Calculations on ordered Zn0.5Hg0.5Te (P3m1) with r2SCAN yield a mean atomic volume of 32.0 Å³ per atom. With PET-MAD-S 1.6 (machine-learned potential), we obtain for Ga2BAs3 (Imm2) a ΔE_f of -0.23 eV atom⁻¹. With HSEsol, we obtain for AlB2PAs2 (Imm2) a calculated minimum direct band gap of 1.982 eV. With HSE06, we obtain for Ba3PtO4 (I4/mmm) a calculated minimum direct band gap of 3.098 eV. With PBEsol, we obtain for Zr2InN MAX phase (+1% biaxial strain in the (11-20) plane) a density of states N(E) averaged over approximately E_F ± 0.2 eV of 0.411 states/eV per atom, an elastic strain energy of 2.906 meV per atom and an average in-plane stress (σ_xx + σ_yy)/2 (tensile > 0) of 2.729 GPa. With SevenNet-l3i5 (machine-learned potential), we obtain for SrCdAl4 (Cmmm) a mean atomic volume of 22.9 Å³ per atom. Calculations on Na2CdZn3AlGaS8 (P1) (on the lattice of Ag2CdZn3AlGaS8) with r2SCAN (remark: without LO-TO splitting) yield a maximum zone-center phonon frequency (no LO-TO splitting) of 465 cm^-1. Calculations on InVSe2 (P-6m2) with HSE06 yield a density of states N(E) averaged over approximately E_F ± 0.4 eV of 0.425 states/eV per atom. With HSE06+D3(BJ), we obtain for MgTl2S4 (R-3m) (on the lattice of MgTl2Se4) a calculated bandgap of 1.17 eV. With HSE06+D3(BJ), we obtain for HfZrTiS6 (Cm) a calculated bandgap of 1.03 eV. With r2SCAN, we obtain for InAl3AsBi3 (R3m) a ΔE_f of -0.10 eV atom⁻¹. Calculations on Ni5Pd3Ag2 (C2) with r2SCAN yield a D_calc of 10.24 g/cm^3, an average nearest-neighbor distance of 2.600 angstrom, an a-axis length of 4.564 angstrom, a cell parameter along the b axis of 13.56 angstrom, a unit cell dimension c of 4.562 angstrom and a lattice angle β of the conventional cell of 107.8 degrees. Calculations on LiNbF6 (Fm-3m) with LAK yield a ΔE_f of -3.46 eV atom⁻¹. With PBEsol, we obtain for ScIrZn2 (I4/mmm) a Debye temperature from elastic constants of 312.4 K. With PET-OMat-S (machine-learned potential), we obtain for Rh5Ge3 (Cmmm) a lowest zone-centre optic mode frequency (negative when imaginary) of -65.12 cm^-1. Calculations on ordered Hg0.25Zn0.5Cd0.25S0.25Se0.75 (Cm) with DD-RSH-CAM yield a calculated bandgap of 1.65 eV.